Computed values

Ta4MnS8 (P63/mmc), +1.2% biaxial strain in the (0001) plane
functional: DFT-PBE
remark: doubtful
density of states within about 0.4 eV of the Fermi level: 0.358 states/eV per atom
spin polarisation near the Fermi level: 22.62 %

Ag<sub>9</sub>In<sub>2</sub>Sn (P-3m1)
functional: RPBE
density of states within about 0.4 eV of the Fermi level: 0.298 states/eV per atom